Calculated properties

Neutral vanadium on the Ta site in VNb2Ta2N5 (space group P-6m2, #187) (40-atom cell) was studied in r2SCAN, where its density of states within about 0.4 eV of the Fermi level equals 0.120 states/eV per atom. A Sc(Mg) center (site 2 of 2) in clinopyroxene MgGeO3 (space group C2/c, #15) (1 in 8) was studied in LDA (remark: doubtful: it includes the strain energy of another functional's geometry), where its substitution energy equals -0.68 eV. Within LDA, CdBeSe2(100) (space group Pna21, #33) (16.8 Å film) is found to have an ionization energy of 6.04 eV. V5Ti (space group C2/m, #12) was studied in LDA, where its calculated band gap equals 0.00 eV.